{"compound": "gaseous PtI2", "system": "10 Pa in 100 Pa N2", "method": "unimolecular rate theory on r²SCAN-D4//PBE0-D3(BJ)", "remark": "the same calculation in ωB97M-V missed its lab check on main-group rates; spin-orbit coupling is treated only roughly; the program warned about an electronic state", "log10 of an upper bound on the total one-step unimolecular decomposition rate in s⁻¹ (100 °C)": -26.3, "log10 of an upper bound on the total one-step unimolecular decomposition rate in s⁻¹ (200 °C)": -18.6, "log10 of an upper bound on the total one-step unimolecular decomposition rate in s⁻¹ (300 °C)": -13.6, "log10 of an upper bound on the total one-step unimolecular decomposition rate in s⁻¹ (400 °C)": -10.1}
{"compound": "gaseous Co(tmeda)Cl2", "system": "10 Pa in 100 Pa of N2, tmeda: tetramethylethylenediamine", "method": "unimolecular rate theory on PBE0-D3(BJ)", "remark": "the same calculation in ωB97M-V missed its lab check on main-group rates", "log10 of an upper bound on the total one-step unimolecular decomposition rate in s⁻¹ (100 °C)": -10.7, "log10 of an upper bound on the total one-step unimolecular decomposition rate in s⁻¹ (200 °C)": -4.5, "log10 of an upper bound on the total one-step unimolecular decomposition rate in s⁻¹ (300 °C)": -0.5, "log10 of an upper bound on the total one-step unimolecular decomposition rate in s⁻¹ (400 °C)": 2.3, "temperature at which an upper bound on the total one-step unimolecular decomposition rate reaches 0.01 s⁻¹ [°C]": 260}
{"compound": "gaseous CH3CHCH2", "system": "10 Pa in 100 Pa of N2", "method": "unimolecular rate theory on PBE0-D3(BJ)", "remark": "the same calculation in ωB97M-V missed its lab check on main-group rates; faster routes may be missing", "log10 of an upper bound on the total one-step unimolecular decomposition rate in s⁻¹ (100 °C)": -32.4, "log10 of an upper bound on the total one-step unimolecular decomposition rate in s⁻¹ (200 °C)": -22.1, "log10 of an upper bound on the total one-step unimolecular decomposition rate in s⁻¹ (300 °C)": -15.4, "log10 of an upper bound on the total one-step unimolecular decomposition rate in s⁻¹ (400 °C)": -10.6, "temperature at which an upper bound on the total one-step unimolecular decomposition rate reaches 0.01 s⁻¹ [°C]": 720}
{"compound": "gaseous Al(CH3CH(CH2)CH3)2(hfac)", "system": "10 Pa in 100 Pa of N2, hfac: hexafluoroacetylacetonate", "method": "unimolecular rate theory on r²SCAN-D4//PBE0-D3(BJ)", "remark": "the same calculation in ωB97M-V missed its lab check on main-group rates; faster routes may be missing", "log10 of an upper bound on the total one-step unimolecular decomposition rate in s⁻¹ (100 °C)": -8.8, "log10 of an upper bound on the total one-step unimolecular decomposition rate in s⁻¹ (200 °C)": -2.5, "log10 of an upper bound on the total one-step unimolecular decomposition rate in s⁻¹ (300 °C)": 1.6, "log10 of an upper bound on the total one-step unimolecular decomposition rate in s⁻¹ (400 °C)": 4.5, "temperature at which an upper bound on the total one-step unimolecular decomposition rate reaches 0.01 s⁻¹ [°C]": 210}